Li3TmBi2Se6 (space group C2/m) / r2SCAN / nearest neighbours (Li–Se) 2.81 Å / nearest neighbours (Tm–Se) 2.84 Å / nearest neighbours (Bi–Se) 2.92 Å
NiSeO2 (space group Pm) / r2SCAN+U / nearest neighbours (Se–O) 1.69 Å / nearest neighbours (Ni–O) 1.90 Å
Cs3WF8 (space group I-42m) / r2SCAN+U / nearest neighbours (W–F) 1.99 Å / nearest neighbours (Cs–F) 2.93 Å
YbAl3CmO7 (space group Cmm2) / r2SCAN / nearest neighbours (Al–O) 1.73 Å / nearest neighbours (Cm–O) 2.40 Å / nearest neighbours (Yb–O) 2.42 Å
Li3SbS4 (lithium tetrathioantimonate) (space group I-42m) / r2SCAN / nearest neighbours (Sb–S) 2.35 Å / nearest neighbours (Li–S) 2.42 Å
Ga8Mg2Zn3 (space group C2/m) / r2SCAN / nearest neighbours (Zn–Ga) 2.53 Å / nearest neighbours (Ga–Ga) 2.56 Å / nearest neighbours (Mg–Ga) 2.80 Å
Ag2AuPd9 (space group P4/mmm) / r2SCAN / nearest neighbours (Pd–Ag) 2.79 Å / nearest neighbours (Pd–Pd) 2.79 Å / nearest neighbours (Pd–Au) 2.80 Å
CoMnRh6 (space group P4/mmm) / r2SCAN / nearest neighbours (Rh–Rh) 2.64 Å / nearest neighbours (Co–Rh) 2.65 Å / nearest neighbours (Mn–Rh) 2.67 Å